Computed values

- LaMg2Ni (Cmcm), (1 3 0) facet, no spin: r²SCAN γ_surf 0.94 J/m²
- La7YCu16O32 (C2), (1 1 1) facet: r²SCAN (remark: may be polar) γ_surf 1.33 J/m²
- Mn5Si3-type pentaniobium trisilicide, (10-12) facet: GGA-PBEsol γ_surf 2.15 J/m²
- Ba4In2Te2Se5 (P4/mbm), (110) surface: r2SCAN+rVV10 γ_surf 0.62 J/m²
- Mg2IrCu3 (R-3m), (11-20) facet: r²SCAN γ_surf 1.63 J/m²
- D024 HfPd3, (20-21) facet: r²SCAN γ_surf 2.06 J/m²
- As4Te4 (P21/c), (120) surface: r2SCAN+rVV10 γ_surf 0.26 J/m²
- PbZrF6 (lead hexafluorozirconate) (C2/m), (1 1 1) facet: r²SCAN γ_surf 0.40 J/m²
- Ba2Ga3Ge (Pmm2), (3 1 1) facet: r2SCAN+rVV10 γ_surf 0.79 J/m²
- Sc3MgC (Pm-3m), (2 1 1) facet: DFT-LDA γ_surf 1.71 J/m²
- chalcopyrite MgSnAs2 (I-42d), (001) surface: r2SCAN+rVV10 γ_surf 0.86 J/m²
- C14 YMg2, (0001) facet: r²SCAN γ_surf 1.01 J/m²
- MnGa2F6 (C2/c), (1 0 -1) facet: r²SCAN (remark: perhaps lowered by a distortion) γ_surf 0.48 J/m²
- Lu3Pt4 (R-3), (14-50) facet: r2SCAN+rVV10 γ_surf 1.61 J/m²
- Mg16CdAl12 (I-43m), (310) surface: r²SCAN γ_surf 0.81 J/m²
- Ba3Ge2B6O16 (P-1), (0 1 0) facet: r²SCAN γ_surf 0.74 J/m²
- ScMg2 (Cmcm), (0 1 0) facet: r²SCAN γ_surf 0.95 J/m²
- WC-type vanadium nitride, (10-10) facet: r²SCAN γ_surf 3.50 J/m²
- Cu2CoO4 (Fd-3m), (1 1 0) facet: r2SCAN+U+rVV10 γ_surf 1.55 J/m²
- NaCuTe (P63/mmc), (10-12) facet: r²SCAN γ_surf 0.41 J/m²
- La4Bi3Te (R-3m), (01-15) facet: r2SCAN+rVV10 γ_surf 0.80 J/m²
- Hf3Si2 (P4/mbm), (2 1 0) facet: r²SCAN γ_surf 2.39 J/m²
- Hf8ON2 (C2/m), (1 0 0) facet: r2SCAN+rVV10 γ_surf 2.38 J/m²
- LiCa2FeN2 (P42/mnm), (0 0 1) facet: r²SCAN γ_surf 1.23 J/m²